Simulation summary

Q: What does PET-OMat-S (machine-learned potential) give for the (100) facet of SrNi2Sb2 (P4/nmm, tetragonal) (4.5 Å film)?
A: The specific surface energy is 0.59 J/m2.

Task: estimate the DFT-LDA result for the (110) surface of MgZnSi2O6 (C2/c) (12.9 Å film) (remark: doubtful: it includes the strain energy of another functional's geometry).
Answer: specific surface energy 1.30 J/m2

Task: estimate the PET-OMat-S (machine-learned potential) result for the (010) facet of Cu2InSe2S (Cc, monoclinic) (17.6 Å film).
Answer: specific surface energy 0.39 J/m2

Task: estimate the hybrid DFT (HSE06) result for the (001) facet of PtSTe (P21/m, monoclinic) (13.4 Å film) (remark: doubtful: it includes the strain energy of another functional's geometry).
Answer: specific surface energy 0.87 J/m2

Q: What does GAM give for the (001) facet of Ba2Cu4Zn5 (C2/m, monoclinic) (12.4 Å film) (remark: doubtful: it includes the strain energy of another functional's geometry)?
A: The specific surface energy is 0.53 J/m2.

Q: What does HSE03 give for the (001) surface of Sc8Ta (I4/mmm) (6.7 Å film) (remark: doubtful: it includes the strain energy of another functional's geometry)?
A: The specific surface energy is 1.30 J/m2.

Q: What does DFT-LDA give for the (101) facet of Zr4NiBi2 (I4/mcm, tetragonal) (11.5 Å film) (remark: doubtful: it includes the strain energy of another functional's geometry)?
A: The specific surface energy is 1.59 J/m2.

Q: What does PET-MAD-S 1.6 (machine-learned potential) give for the (010) facet of TiMo3 (Cmmm, orthorhombic) (11.2 Å film)?
A: The specific surface energy is 2.74 J/m2.

Task: estimate the DFT-LDA result for the (0001) facet of Ti2Pt3Zn2 (R-3m, rhombohedral) (19.9 Å film) (remark: doubtful: it includes the strain energy of another functional's geometry).
Answer: specific surface energy 1.10 J/m2

Task: estimate the PET-OMAD-S+D3(BJ) (machine-learned potential) result for the (010) surface of K2CuNbSe4 (Fddd) (13.4 Å film).
Answer: specific surface energy 0.47 J/m2

Task: estimate the DFT (r2SCAN) result for the (100) facet of InAlO3 (Pnma, orthorhombic) (5.2 Å film).
Answer: specific surface energy 1.48 J/m2

Q: What does DFT (r2SCAN) give for the (100) facet of LaRhNiSnAs (P4/nmm, tetragonal) (12.8 Å film)?
A: The specific surface energy is 0.97 J/m2.

Task: estimate the HSE12 result for the (110) surface of OsAl2 (I4/mmm) (8.9 Å film) (remark: doubtful: it includes the strain energy of another functional's geometry).
Answer: specific surface energy 2.49 J/m2

Task: estimate the PET-MAD-S 1.6 (machine-learned potential) result for the (100) surface of Al4Si (I4/m) (12.5 Å film).
Answer: specific surface energy 0.98 J/m2

Q: What does DFT (PBEsol) give for the (100) surface of Ba2Fe2OSe2F2 (I4/mmm) (6.2 Å film)?
A: The specific surface energy is 0.71 J/m2.

Task: estimate the DFT (PBEsol) result for the (110) facet of CaMgLa2 (P4/mmm, tetragonal) (14.1 Å film).
Answer: specific surface energy 0.75 J/m2

Task: estimate the hybrid DFT (HSE06) result for the (11-20) surface of Al2BPAs2 (P3m1) (3.7 Å film) (remark: doubtful: it includes the strain energy of another functional's geometry).
Answer: specific surface energy 0.38 J/m2

Task: estimate the DFT (PBEsol) result for the (010) facet of CaNiAl (Pbcm, orthorhombic) (3.7 Å film).
Answer: specific surface energy 1.38 J/m2

Task: estimate the hybrid DFT (HSE06) result for the (010) facet of yttrium sulfide (Pnma, orthorhombic) (3.8 Å film).
Answer: specific surface energy 0.45 J/m2

Task: estimate the hybrid DFT (HSE06) result for the (100) facet of LaRu2GeSi (I4mm, tetragonal) (4.2 Å film) (remark: doubtful: it includes the strain energy of another functional's geometry).
Answer: specific surface energy 2.05 J/m2

Q: What does PET-OMat-S (machine-learned potential) give for the (110) surface of HfZr4Ag (P4/mmm) (4.4 Å film)?
A: The specific surface energy is 1.29 J/m2.

Task: estimate the MACE-MPA-0 (machine-learned potential) result for the (010) surface of InGa2Sb3 (C2221) (9.4 Å film) (remark: doubtful: the cells may differ in a second way, such as a distortion that only some of them made, so their differences needn't come from the stated change).
Answer: specific surface energy 0.20 J/m2

Q: What does LAK give for the (110) facet of anatase titanium dioxide (I41/amd, tetragonal) (6.7 Å film) (remark: doubtful: it includes the strain energy of another functional's geometry)?
A: The specific surface energy is 1.66 J/m2.
Measurements on TiO2 (anatase, I41/amd) find a mean surface energy of 0.74 J/m² (anhydrous surface).

Task: estimate the r2SCAN+D4 result for the (010) facet of In3BAs2Sb2 (Cm, monoclinic) (10.5 Å film) (remark: doubtful: it includes the strain energy of another functional's geometry).
Answer: specific surface energy 0.54 J/m2